face-centered cubic Rn (fcc (A1) input geometry) was studied in HSE06+BSE, where its binding energy E_b of the lowest-energy direct exciton equals 1.108 eV, its photon energy of the first optically allowed exciton resonance equals 4.958 eV and its 589 nm refractive index with excitonic contributions included equals 1.714.